Computed values

| Formula | Space group | Theory | Result |
|---|---|---|---|
| Mg₂Ge₂As₃P | C2 | r2SCAN | mean phonon frequency (Mg) 244 cm-1; mean phonon frequency (Ge) 189 cm-1; mean phonon frequency (As) 166 cm-1; mean phonon frequency (P) 281 cm-1 |
| Hg-1223 (Hg-1223) | - | r2SCAN | mean phonon frequency 264 cm-1; Debye temperature of the mean phonon frequency 507 K; widest phonon gap 0 cm-1; zero point energy 49.1 meV/atom; isochoric specific heat at 298 K 0.389 J/(g K) |